First-principles data

detailed balance with unit sticking on RPBE//rev-vdW-DF2 run on MoF₅/Mo(111) adsorption system (remark: the same calculation in rev-vdW-DF2 missed its lab check on binding energies; some starts fell apart, so it may be short-lived) finished: log10 of the desorption rate constant in s⁻¹ (200 °C) = -17.2, log10 of the desorption rate constant in s⁻¹ (300 °C) = -10.9, log10 of the desorption rate constant in s⁻¹ (400 °C) = -6.5